{"formula": "Mg4AuSn", "sg": "R-3m", "case": "Zn substituting for Mg (10-fold site), 1 in 16", "xc": "DFT-r2SCAN", "a-axis length [Å]": 4.638, "cell parameter along the c axis [Å]": 22.71, "average bond length at the dopant site (10 nearest neighbors) [Å]": 3.024, "relative variation of the volume per atom [%]": -1.150}
{"formula": "LaYSbBi", "sg": "R3m", "case": "selenium replacing antimony (Se(Sb)), substitution level 1/7", "xc": "MACE-MPA-0 (machine-learned potential)", "substitution energy [eV]": -1.42}
{"formula": "Ca8Zn6CdIn", "sg": "Cmmm", "xc": "PET-MAD-S 1.6 (machine-learned potential)", "θD^el [K]": 277.5}
{"formula": "Ti5Ir6Zn (001)", "sg": "Immm", "case": "thickness t = 12.3 Å", "xc": "DFT-HSE06", "density of electronic states g(E) within roughly 0.2 eV on either side of the Fermi level [states/eV per atom]": 0.544}
{"formula": "CrMnIrSi (110)", "sg": "F-43m", "case": "thickness t = 8.2 Å", "xc": "DFT-PBEsol", "remark": "doubtful", "calculated bandgap [eV]": 0.00}
{"formula": "InNbO4 (010)", "sg": "P2/c", "case": "thickness t = 5.8 Å", "xc": "DFT-HSE06", "EA [eV]": 3.52}
{"formula": "Hf6CoPt", "sg": "Pm-3", "xc": "DFT-r2SCAN", "volume per atom [Å³ per atom]": 18.9}
{"formula": "Sr2Ca6IrPd", "sg": "Fm-3m", "xc": "DFT-r2SCAN", "density of electronic states g(E) within roughly 0.4 eV on either side of the Fermi level [states/eV per atom]": 0.685}